First-principles data

According to r2SCAN, CoNiLi2O4 (No. 10) (remark: the magnetic order is undecided) has a total magnetic moment per atom of 0.12 μB/atom.